Calculated properties

Mo5Sc (010) surface [#65], 9.6 Å film / r2SCAN / average nearest-neighbor distance 2.650 angstrom / distance between the top and bottom atomic planes of the slab 7.698 angstrom / closest atom–atom distance 2.637 angstrom
Fe4MnNi4Pt (110) surface [#99], 5.4 Å film / PBEsol / average nearest-neighbor distance 2.448 angstrom / distance between the top and bottom atomic planes of the slab 4.204 angstrom / closest atom–atom distance 2.398 angstrom
La3Zn2Al [P4/mmm], (110) surface, 13.0 Å film / r2SCAN / average nearest-neighbor distance 3.167 angstrom / distance between the top and bottom atomic planes of the slab 10.57 angstrom / closest atom–atom distance 3.111 angstrom
AtFRa (100) surface [#129], 9.6 Å film / HSE06 / average nearest-neighbor distance 2.998 angstrom / distance between the top and bottom atomic planes of the slab 7.668 angstrom / closest atom–atom distance 2.623 angstrom